Simulation summary

## Al2SbAs (P-6m2)
sX-LDA results
theoretical band gap: 0.0 eV

## VMo2Si2 (P4/mbm), +2.4% biaxial strain in the (001) plane
LAK results
theoretical band gap: 0.0 eV